{"compound": "ordered Hg0.5Cd0.5S", "space_group": "I-42d", "system": "temperature: 300, grain: 50, mass of: Hg, mass: 112.4", "method": "Boltzmann equation in PET-MAD, on a structure that the potential relaxed and DFT didn't, with Hg's mass set to 112.4", "mean lattice thermal conductivity in grains of 50 nm at 300 K by the Boltzmann equation in a learned potential, with one element's mass changed [W/(m K)]": 0.75}